Calculated properties

beta-silicon nitride, pair made of a P dopant on a Si site and a C dopant on a Si site, charge 0, spin 1/2, about C1 symmetry, nucleus: N with 1 C at 1.44 Å and 2 Si at 1.75 to 1.76 Å, 1.44 Å from the atom with the most spin | DD-PBE0 on HSE06 geometries | ¹⁴N isotropic hyperfine coupling constant -3.05 MHz | axial part b of the ¹⁴N hyperfine interaction (A∥ = a_iso + 2b) 3.27 MHz | quadrupolar coupling constant CQ for nitrogen-14 -3.39 MHz | atomic spin population (Voronoi partitioning) 0.062 electrons